crystal & case & theory & remark & result \\
\hline
gaseous AlFI2 & name: fluorodiiodoaluminium & ωB97M-V//ωB97X-D3(BJ) & - & Al 3s AO contribution to the excess-electron MO (optimized anion) 36 %; I 5p AO contribution to the excess-electron MO (optimized anion) 26 %; Al 3p AO contribution to the excess-electron MO (optimized anion) 26 %; fraction of the excess-electron orbital not spanned by the occupied free-atom shells at the anion equilibrium geometry 8 %; rms radius of the added electron's orbital at the anion equilibrium geometry 2.3 angstrom \\
an isolated pair of neutral Ga and Rh atoms & lowest electronic state found, relative to the separate atoms & scalar-relativistic PBE0 & not checked against measurements & interaction energy ΔE$_{int}$ at 0.7 Å 623.6 eV; interaction energy ΔE$_{int}$ at 0.8 Å 375.1 eV; interaction energy ΔE$_{int}$ at 0.9 Å 234.0 eV; interaction energy ΔE$_{int}$ at 1 Å 147.6 eV; interaction energy ΔE$_{int}$ at 1.1 Å 93.19 eV; interaction energy ΔE$_{int}$ at 1.2 Å 58.10 eV \\
pair of neutral Ar and Cd atoms in vacuum & lowest electronic state found, relative to the separated-atom limit & scalar-relativistic PBE0 & not checked against measurements; the basis may hold a barely bound electron too tightly & interaction energy ΔE$_{int}$ at 0.45 Å 2094.5 eV \\
Nb atom inserted into amorphous Ta$_{36}$Si$_{14}$N$_{50}$ & geometry-optimized from the largest cavities, site average & PBEsol on r²SCAN geometries & the same calculation in r2SCAN missed its lab check; a learned potential made the glass; the glass settled further at some sites; some hops end in hardly any well; single hops understate the barrier to diffusion & lowest single-hop migration barrier 1.51 eV; solution energy at the saddle point of the lowest-barrier hop, relative to bulk Nb 0.89 eV \\
a-Al$_{2}$O$_{3}$ with a surface OH coverage of 7.2 per nm² & reaction O-[C3H9Si]* + MoO2Cl2 → O-MoOCl2(O[C3H9Si])* at a full inhibitor layer of (dimethylamino)trimethylsilane (bound by SiMe3(NMe2) + H* → SiC3H9* + C2H7N; 2.7 per nm²), surface cell area 1.11 nm², p = 10 Pa & transition-state theory on HSE06-D3(BJ)//r²SCAN+rVV10 & not checked against measurements; one patch of a glass that a learned potential made; the slab has a lower form; with estimated vibrations & base-10 logarithm of the unimolecular rate constant from the adsorbed state in s⁻¹ at 400 °C 2.1 \\
gas-phase reaction Cu(OMe) → Cu + OMe & - & a collision-limit estimate on r²SCAN-D4//PBE0-D3(BJ) & not checked against measurements & log10 of the upper limit to the high-pressure-limit rate constant (s⁻¹) at 200 °C -10.9; log10 of the upper limit to the high-pressure-limit rate constant (s⁻¹) at 300 °C -6.2; log10 of the upper limit to the high-pressure-limit rate constant (s⁻¹) at 400 °C -2.9 \\
O_i near the a-Al$_{2}$O$_{3}$/a-InGa$_{3}$Zn$_{2}$O$_{8}$ interface & within amorphous InGa$_{3}$Zn$_{2}$O$_{8}$, 1.6 Å off interface 2, attached to 1 O in charge state q = +2, to 2 Ga and 1 Zn in charge state q = -2 & TASK & one site in one model; the glass itself may hold the carrier; includes a wider rearrangement of the stack; the same calculation in HSE06 missed its lab check & defect level (0/-2) above E$_{V}$ of a-InGa$_{3}$Zn$_{2}$O$_{8}$ 0.79 eV \\
aqueous oxidation of the Si-H bond of Si(OH)-H on an edge of a ten-atom cage cut from silicon and capped with H, as on a (100) face (a cluster model of silicon) by peracetic acid & 1 M etchant, +3 explicit H2O, multi-step oxidation & ωB97M-V/SMD//B3LYP-D4 & this method missed its lab check & ΔG$_{RC}$ relative to isolated reactants (T = 25 °C) 16.4 kJ/mol; Gibbs free energy of the first transition state (Si-O bond formation and 3 H transfers) relative to the separated reactants at 25 °C 69.7 kJ/mol; ΔG$_{IM}$ relative to the sum of the isolated reactants (adduct intermediate, T = 25 °C) 33.9 kJ/mol; Gibbs energy of the second transition state relative to the separated reactants (H-O forms, Si-H breaks, O-O breaks and 3 H transfers, 25 °C) 96.2 kJ/mol; G(product complex) − G(separated reactants) at 25 °C -424.0 kJ/mol \\